Computed values

Crystal & Space group & System & Method & Calculated min. direct gap [eV] \\
\hline
(001)-oriented titanium orthosilicate surface & No. 14 & film 9.5 angstroms in thickness & HISS & 4.582 \\